First-principles data

rev-vdW-DF2 gives Si2Cl6 adsorbed on the Br-precovered Si-terminated C54-TiSi2(111) surface (8.8 Br/nm²) (surface cell area 1.36 nm²) (remark: the surface itself rearranges; the layer rearranges into a lower form than its reference; the search may have missed a lower arrangement of the layer; may include a further rebuilding of the surface; the layer is metastable) a Cl-Si bond length of the adsorbed species of 2.05 Å and a d(Si–Si) in the adsorbate of 2.37 Å.
rev-vdW-DF2 predicts that SiCl4 on N(CH3)2-covered, Si-terminated Mo3Si(110) (N(CH3)2 coverage 3.7 nm⁻²) (surface cell area 1.35 nm²) (remark: the search may have missed a lower arrangement of the layer) has a Cl-Si bond length of the adsorbed species of 2.04 Å.